Calculated properties

optB88-vdW gives a (110) film of Ba2SrZn (about 8 Å thick, with Rb for the outermost Ba) a DOS within ~0.2 eV of EF of 0.834 states/eV per atom.

DFT-PBEsol predicts that N substituting for O (site 4 of 5) in LiHFeAsO5 (P-1) (1 in 20) (remark: not the ground state) has a largest on-site spin moment of 3.951 μ_B.